First-principles data

Compound & Space group & Case & Method & Remark & Result \\
\hline
Al4 Co2 Cu1 Ir1 & R$\bar{3}$m & - & HSE06 & - & theoretical electronic band gap 0.00 eV \\
CrTi2HfC2N2 & Cm & Cm order with 42% unlike pairs & PBEsol & - & net magnetic moment μ 0.17 μB per atom \\
MnFe2Pt2Co5 & P4mm & - & vdW-DF2 & - & electronic density of states near the Fermi level (within about 0.2 eV) 0.904 states/eV per atom; spin polarization near the Fermi level -20.78 %; largest local magnetic moment (spin contribution) 2.749 μ_B \\
Ga3 S1 Se2 & P3m1 & - & PET-OMat-S+D3(BJ) (machine-learned potential) & - & E$_{f}$ -0.60 eV atom⁻¹ \\
Cd1 Hg1 S1 Te1 & R3m & +1% isotropic strain within the (0001) plane & PBEsol & - & V/N 30.0 Å³/atom \\
Al1 Ir1 Rh1 Ti1 & I$\bar{4}$m2 & - & r²SCAN & - & electronic density of states near the Fermi level (within about 0.2 eV) 0.253 states/eV per atom; average electron speed at the Fermi level 6.502 10⁵ m/s \\
Co3SiGe2 & P-3m1 & - & PBEsol+SOC & - & electronic density of states near the Fermi level (within about 0.2 eV) 0.870 states/eV per atom; largest local magnetic moment (spin contribution) 0.625 μ_B; maximum magnitude of the site-projected orbital moment 0.024 μ_B \\
Cu1 Mo1 O4 & C2/c & - & rVV10 & - & net magnetic moment μ 0.16 μB per atom \\
Ag1 Ga1 Hg2 Te4 & I$\bar{4}$2m & -0.75% isotropic strain within the (001) plane & PBEsol+D3(BJ) & - & theoretical electronic band gap 0.00 eV \\
Ni3 Pt4 Sn1 & I4/mmm & FM spin arrangement & HSE06 & - & theoretical electronic band gap 0.00 eV \\
Ge1 S1 Sn1 Te1 & Pm & ε_[010] = +3%, uniaxial & r2SCAN+rVV10 & - & average electron effective mass 0.24 m_0 \\
Cs2CaMn2Te4 & C2/m & +2.4% biaxial strain in the (010) plane & PBEsol & doubtful & average electron effective mass 3.90 m_0 \\